DFT results

## oxygen vacancy (V_O) close to the interface of arsenic-terminated GaAs(001) with Al₂O₃, 2.5 Å into the amorphous Al2O3 from interface 1, the upper As-terminated (001) face of GaAs against Al2O3, at a site bonded to 3 Al
HSE06 results
remark: one site in one model; one charge is only metastable; a lower structure may be missing; this method missed its lab check; includes rebonding
mass-weighted displacement ΔQ between the charge states (+2/0): 9.9 amu^½ Å

## amorphous In-Zn oxide (In:Zn = 1:3), O atom (bonded to 1 In and 3 Zn; 2.90 Å from the defect) at an O vacancy with one H 3.4 Å away (charge -1; as H on metal; the missing O was bonded to 4 Zn; the metals nearest to the vacant site are In at 1.8 Å, Zn at 1.9 Å, Zn at 1.9 Å, Zn at 2.7 Å and Zn at 3.1 Å)
HSE06 on r2SCAN geometries results
remark: such values missed their lab check; a learned potential made the glass; it may ionize in a larger cell; metals trap two of the electrons, and in HSE06 such forms are almost never as stable as charge +1
quadrupole coupling C_Q of ¹⁷O: -2.23 MHz

## interstitial O in a-InGaZnO₄ cooled at a rate of 270 K ps⁻¹, at a site where it rests at charge 0 as a peroxide ion, with O bonded to In at 2.15 Å, In at 2.21 Å, Zn at 2.36 Å, and O bonded to Zn at 1.99 Å, Zn at 2.12 Å
HSE06 (relaxed in HSE06) results
remark: a learned potential made the glass; not checked against measurements, and a related check on crystals missed; one site in one model; a lower form of another sort isn't counted
transition level below conduction band (0/-1): 0.43 eV
transition level below conduction band (-1/-2): 1.41 eV
transition level above valence band (0/-1): 2.11 eV
transition level above valence band (-1/-2): 1.14 eV

## Si2 Ti1 (space group Cmcm), Arᵢ migration, on the way Ar takes a site of Si and pushes that atom out, in the fastest direction, along [001], under 1 bar of Ar, as if the solution stayed dilute and no compound formed
r2SCAN + harmonic transition-state theory results
remark: not checked against measurements; the lowest interstitial has a host atom off its site, which may take a high barrier to reach; the small cell strains the interstitial, raising its energy; the small cell strains the saddle, raising its energy; the barrier within one plane is at rougher settings; one saddle of the network is mostly a move of host atoms, with an assumed prefactor; one hop wasn't confirmed by a DFT saddle, so a barrier may be higher; a lower path may have been missed; reaching this path from the most stable site may cost more
log10 of the permeability in atoms/(m s) (100 °C): -143.4
log10 of the permeability in atoms/(m s) (400 °C): -72.9
log10 of the permeability in atoms/(m s) (800 °C): -40.2

## gas-phase oxidative addition Ru(cymene) + HF → RuH(cymene)F, cymene: p-cymene
transition-state theory with Eckart tunneling on ωB97M-V//ωB97X-D3(BJ) (ωB97X-V for some structures) results
remark: this method missed its lab check on rates; needs a change of spin, so may be far slower; may be far slower at low pressure
log10 of the rate constant in cm³ molecule⁻¹ s⁻¹ (100 °C, triplet path, high-pressure limit): -16.5
log10 of the rate constant in cm³ molecule⁻¹ s⁻¹ (200 °C, triplet path, high-pressure limit): -15.7
log10 of the rate constant in cm³ molecule⁻¹ s⁻¹ (300 °C, triplet path, high-pressure limit): -15.1
log10 of the rate constant in cm³ molecule⁻¹ s⁻¹ (400 °C, triplet path, high-pressure limit): -14.7

## GaN(101̄0) whose top Ga and N atoms carry one OH and one H respectively, after Br has displaced 1.0 OH per nm², reaction OH(surface) + 1/2 Br2(g) → Br(surface) + 1/2 O2(g) + 1/2 H2(g), 0.99 nm² cell
r2SCAN+rVV10 results
remark: not checked against measurements
mean reaction energy (from zero up to this coverage): 1.27 eV

## anatase TiO₂ (space group I4₁/amd), nitrogen-for-oxygen substitution, net spin 1 μB at charge +4 and 2 μB at charge +3, in a metastable form at charge +4
HISS results
remark: it has rearranged away from the named sites; one charge is never the lowest (negative U); one vibration describes it poorly; from an extrapolated curve; such values missed their lab check
Huang Rhys factor (charge +3, from the geometry of charge +4): 110

## Ta2AlC (space group P63/mmc), Sc migration by the vacancy mechanism, starting from Sc on Al's site and a vacancy of Al, whose lowest pair has Sc moved to Ta's site
r²SCAN results
remark: not checked against measurements; activation energies built on it missed their lab check
migration barrier (within the (001) plane): 1.25 eV
top of the highest hop in which the guest moves (above the lowest guest-vacancy pair): 1.25 eV

## gas-phase reaction MoBr4 + NH3 → MoBr3(NH2) + HBr
ωB97M-V//PBE0-D3(BJ) results
remark: not checked against measurements
Gibbs energy of reaction at 700 K and 1 bar: 32 kJ/mol

## freestanding HfO₂ membrane with (001) faces and 6 cation layers, derived from the antipolar orthorhombic Pbca polymorph, indexed on a 10.0 × 5.2 × 5.0 Å cell, with 5 H2O taken up on each face per 52 Å² cell
r2SCAN+rVV10 results
remark: not checked against measurements; the bare film is only metastable; some molecules are loosely bound and turn easily; sensitive to the arrangement of H
change in ionisation energy from the bare film (from the bulk band edge, mean of both faces): -1.54 eV

## isolated Zn adatom on Re(0001) at an A step (square microfacet)
transition-state theory on r2SCAN+rVV10 results
remark: this method missed its lab check on barriers; the prefactor is assumed, and may be tenfold off
rate per path of descending the step by exchange (25 °C): 0.43 s⁻¹
rate per path of descending the step by exchange (100 °C): 150 s⁻¹
rate per path of descending the step by exchange (250 °C): 120000 s⁻¹
rate per path of descending the step by exchange (400 °C): 4.9e+06 s⁻¹

## ligand-exchange pathway from ReCl₅ + Zn(C₂H₅)₂ to Re(C₂H₅)Cl₄ + Zn(C₂H₅)Cl in the gas phase
r2SCAN-D4//ωB97X-D3(BJ) (ωB97X-V for some structures) results
remark: not checked against measurements; strong spin-orbit coupling is left out
activation enthalpy at 298 K (from separated reactants, triplet path): -23.7 kJ/mol